DFT results

Calculations on InAl₃As₄ (No. 121) (with the lattice vectors of InAl₃P₄) with hybrid DFT (HSE06) yield a calculated smallest direct gap of 2.061 eV.
With hybrid DFT (HSE06), we obtain for Ga₂AlPAs₂ (No. 156) ((0001) plane strained biaxially by +1.5%) a calculated smallest direct gap of 1.827 eV.
With HSEsol, we obtain for Nb₃V₂Cr (No. 65) ((001) plane strained biaxially by +3.6%) a density of states within about 0.2 eV of the Fermi level of 0.895 states/eV per atom, an energy relative to the unstrained cell of 34.57 meV/atom and a mean in-plane stress, positive in tension of 10.61 GPa.
With HISS+SOC, we obtain for chalcopyrite copper gallium sulfide (No. 122) (uniaxial [110] strain of -2%) a lowest optical phonon at the zone centre (negative if imaginary) of 84.92 cm⁻¹.
Calculations on SiSn (No. 24) with DFT (PBEsol) yield a formation energy of 0.12 eV per atom.
With DFT (r2SCAN), we obtain for Ta₅V (No. 164) a density of 15.27 g/cm³, a mean distance to the nearest neighbour of 2.791 Å, a lattice constant a of 4.608 Å, a lattice constant c of 5.651 Å and a mean distance from the V site to its 8 nearest neighbours of 2.809 Å.
Calculations on Ba₂Rh (No. 225) with hybrid DFT (HSE06) yield a density of states within about 0.2 eV of the Fermi level of 0.823 states/eV per atom and a mean Fermi velocity of 3.690 10⁵ m/s.
With optPBE-vdW, we obtain for InGa₃P₃Sb (No. 156) ((112̄0) plane strained biaxially by +1.6%) a volume of 25.3 Å³ per atom.
Calculations on MgTe (magnesium telluride) (No. 136) with hybrid DFT (HSE06) yield a calculated band gap of 3.26 eV. When MgTe (phase not stated) is measured, the band gap is 3.49 eV.
With vdW-DF3-opt2, we obtain for Ba₂ReH₇ (No. 8) ((001) plane strained biaxially by +0.8%) a volume of 14.3 Å³ per atom.
Calculations on InGa7Sb8 (F-43m) with DFT (PBEsol) yield a shear modulus (Hill average) of 26.96 GPa, a Young's modulus (Hill average) of 68.46 GPa, an elastic constant C11 of 76.02 GPa, an elastic constant C12 of 36.26 GPa, an elastic constant C44 of 33.07 GPa and a highest zone-centre vibration of the computed cell of 210.6 cm⁻¹.
With WC, we obtain for TiRuNiAl (F-43m) (on the lattice of HfRuNiAl) a net magnetic moment of 0.00 μB per atom.
Calculations on LaZn4In (Cmmm) with hybrid DFT (HSE06) yield a calculated band gap of 0.00 eV.
Calculations on ZrGe (zirconium monogermanide) (No. 63) with DFT (r2SCAN) yield a calculated band gap of 0.00 eV. As measured, ZrGe (Pnma) has a band gap of 0 eV (metallic, no gap).
Calculations on Al₄S₄BrClI₂ (No. 1) with HSE06+D3(BJ) (remark: without LO-TO splitting) yield a highest zone-center phonon frequency of 554 cm⁻¹.
Calculations on ZnSiO3 (R3c) with rigid-ion Morse (force field) yield a lowest optical phonon at the zone centre (negative if imaginary) of 169.0 cm⁻¹.